Computed values

ωB97M-V/SMD//B3LYP-D4 with no outer waters predicts that [Sr(NO3)(OH)(H2O)6] in aqueous solution (distorted dodecahedral, singlet, ligand bound by 1 O; ligand, in any protonation state: nitrate) has a Wiberg bond order from Sr to the ligand's O of 0.07, a lowest Wiberg bond order from Sr to water of 0.05 and a highest Wiberg bond order from Sr to water of 0.06.